Computed values

With r2SCAN, we obtain for CaCo2SiGe [I4mm] an ab-plane electron-phonon resistivity at 300 K of 15.86 uOhm cm, a phonon-induced electrical resistivity in the c direction at 300 K of 8.915 uOhm cm, an electron-phonon coupling strength λ of 0.173 and a conduction-electron mean free path at 300 K of 14.27 nm.
Calculations on Ag2InAlTe2Se2 [P1] with LDA yield a calculated smallest direct gap of 0.364 eV.